DFT results

| Formula | Symmetry | Case | Functional | Calculated energy gap [eV] |
|---|---|---|---|---|
| cadmium aluminum tin oxide CdAl2SnO6 | P-3m1 | +1.5% biaxial strain in the (0001) plane, other dimensions held | rev-vdW-DF2 | 0.00 |
| HfTi3 | P4/mmm | +4.5% shear strain between [110] and [001] | DFT-PBEsol | 0.00 |